Crystal & Theory & Remark & Energy barrier for the exchange mechanism with a surface atom [eV] \\
\hline
one W adatom on surface-alloyed Cu(100) (top-layer atomic ratio W:Cu = 1:3) & r2SCAN+rVV10 & not checked against measurements; the adatom is metastable, as it's lower once it enters or rearranges the surface; it may sink or react before it hops; the adatom is partly embedded, or the surface buckles under it; the added element's arrangement is assumed & 0.284 \\
single Al adatom on the Al_0.75Ir_0.25 surface alloy on Al(111) (alloyed in the top layer only) & r2SCAN+rVV10 & not checked against measurements; a lower route may have been missed; a lower site may have been missed; the adatom is metastable, as it's lower once it enters or rearranges the surface; the added element's arrangement is assumed & 0.105 \\